At the r²SCAN level, L12 MnPt3 (Pm-3m) shows a shear modulus of 93 GPa and a Young's modulus of 247 GPa.
At the HSE level, Mg₅Ta₄O₁₅ (P1) shows a calculated band gap of 5.46 eV.
According to r²SCAN, CaPbCu₆Al₈O₂₄ (Pm3̄) has a shear modulus of 137 GPa and a Young's modulus of 342 GPa.
At the r²SCAN level, LiMnPt₂ (I4/mmm) shows a largest atomic moment of 4.01 μB, a magnetisation of 0.00 T, a size of the spin polarisation at Fermi level of 0.00 % and a lead of parallel spins over the best other order of -128 meV per magnetic atom.